{"formula": "PbLu2O4 (lead lutetium oxide)", "sg": "Cmcm, orthorhombic", "xc": "GGA-PBE", "density [g/cm³]": 9.89, "energy above competing phases [meV/atom]": 111, "cohesive energy [eV/atom]": 6.12}
{"formula": "NaScF4 (sodium scandium fluoride)", "sg": "I4_1/a, tetragonal", "xc": "r²SCAN", "density [g/cm³]": 3.38, "cohesive energy [eV/atom]": 5.25}
{"formula": "ordered Cs0.5K0.5Au", "sg": "Fm-3m, cubic", "xc": "r²SCAN+rVV10", "density [g/cm³]": 7.05, "energy above competing phases [meV/atom]": 57, "cohesive energy [eV/atom]": 2.57}
{"formula": "NiIn2S4", "sg": "P-3m1", "xc": "r²SCAN+rVV10", "density [g/cm³]": 4.44, "energy above competing phases [meV/atom]": 59, "cohesive energy [eV/atom]": 3.85, "measured": "NiIn2S4 (inverse spinel, Fd-3m): density 4.8 g/cm³"}
{"formula": "LiVCl3", "sg": "P-31m", "xc": "r²SCAN+U+rVV10", "density [g/cm³]": 2.77}
{"formula": "UZr2Nb2", "sg": "R-3m", "xc": "GGA-PBE", "density [g/cm³]": 9.88, "energy above competing phases [meV/atom]": 140, "cohesive energy [eV/atom]": 6.39, "states at Fermi level [per eV per atom]": 1.09}
{"formula": "PbMgTi2O6 (lead magnesium titanium oxide)", "sg": "R-3, rhombohedral", "case": "NSP calculation", "xc": "r²SCAN", "density [g/cm³]": 5.21, "cohesive energy [eV/atom]": 5.96}
{"formula": "PbBiO2I", "sg": "Cmcm, orthorhombic", "xc": "rev-vdW-DF2", "density [g/cm³]": 8.42, "energy above competing phases [meV/atom]": -60}
{"formula": "NdCrOS", "sg": "R-3m", "xc": "r²SCANh", "density [g/cm³]": 5.69}
{"formula": "RuICl7", "sg": "C2", "xc": "r²SCAN+rVV10", "density [g/cm³]": 3.22, "energy above competing phases [meV/atom]": 19, "cohesive energy [eV/atom]": 2.50}
{"formula": "LiIrTe2", "sg": "P-3m1", "xc": "r²SCAN+rVV10", "density [g/cm³]": 8.76, "energy above competing phases [meV/atom]": 50, "cohesive energy [eV/atom]": 4.14}
{"formula": "LiMo2S4F", "sg": "P-3m1, trigonal", "xc": "r²SCAN+rVV10", "density [g/cm³]": 4.47, "energy above competing phases [meV/atom]": 29, "cohesive energy [eV/atom]": 4.87}
{"formula": "Hf2Pd2InSb", "sg": "I-42d", "xc": "GGA-PBE", "density [g/cm³]": 10.36, "energy above competing phases [meV/atom]": -4, "cohesive energy [eV/atom]": 4.84}
{"formula": "RbVO3 (rubidium vanadium oxide)", "sg": "P4mm, tetragonal", "xc": "r²SCAN+rVV10", "density [g/cm³]": 4.28, "cohesive energy [eV/atom]": 5.33}
{"formula": "α-Al2O3", "sg": "R-3c", "xc": "r²SCAN+rVV10", "density [g/cm³]": 4.00, "cohesive energy [eV/atom]": 6.58, "measured": "density 4 g/cm³ (hexagonal), cohesive energy 6.342 eV per atom (hexagonal, 0 K)"}
{"formula": "ThMn4P2 (thorium manganese phosphide)", "sg": "P4_2/mnm, tetragonal", "xc": "r²SCAN+rVV10", "density [g/cm³]": 7.97, "energy above competing phases [meV/atom]": 24, "cohesive energy [eV/atom]": 4.62, "states at Fermi level [per eV per atom]": 0.67}
{"formula": "Pb2PdBr6 (lead palladium bromide)", "sg": "P2_1/c, monoclinic", "xc": "r²SCAN+rVV10", "density [g/cm³]": 6.35, "energy above competing phases [meV/atom]": 1, "cohesive energy [eV/atom]": 3.01}
{"formula": "GeS2Br6F6", "sg": "P-1, triclinic", "xc": "r²SCAN+D4", "density [g/cm³]": 3.27}
{"formula": "As2TeSe2", "sg": "R3m", "xc": "r²SCAN+rVV10", "density [g/cm³]": 5.84, "energy above competing phases [meV/atom]": 21, "cohesive energy [eV/atom]": 2.88}
{"formula": "Cs2NiAs2 (cesium nickel arsenide)", "sg": "I4/mmm, tetragonal", "xc": "r²SCAN", "density [g/cm³]": 4.20, "energy above competing phases [meV/atom]": 175, "cohesive energy [eV/atom]": 2.72, "states at Fermi level [per eV per atom]": 0.08}
{"formula": "NaBC", "sg": "R3m", "xc": "r²SCAN+rVV10", "density [g/cm³]": 2.55, "energy above competing phases [meV/atom]": 118, "cohesive energy [eV/atom]": 5.07}
{"formula": "Co12Zn4C3 (cobalt zinc carbide)", "sg": "P4/mmm, tetragonal", "xc": "r²SCAN", "density [g/cm³]": 8.31, "energy above competing phases [meV/atom]": 122, "cohesive energy [eV/atom]": 4.39, "states at Fermi level [per eV per atom]": 0.49}
{"formula": "CaMn2(OH)8", "sg": "I41/a", "xc": "r²SCAN+U+rVV10", "density [g/cm³]": 3.10, "energy above competing phases [meV/atom]": 4}
{"formula": "KFeCl4 (potassium iron chloride)", "sg": "Pm, monoclinic", "xc": "r²SCAN+U+rVV10", "density [g/cm³]": 2.26, "energy above competing phases [meV/atom]": 23}